DFT results

- WNi$_{3}$Ga$_{2}$ in P4/mmm: r2SCAN-L volume 12.5 Å^3/atom
- rhombohedral Ge4SSeTe2 in R-3m, No. 166: HSE06 computed energy gap 0.51 eV
- Hf4CN3 in P-3m1: LDA electronic DOS in a window of about ±0.2 eV centered on the Fermi energy 0.242 states/eV per atom
- HfNbN$_{2}$ in P$\bar{3}$m1: SevenNet-0 (machine-learned potential) volume 11.3 Å^3/atom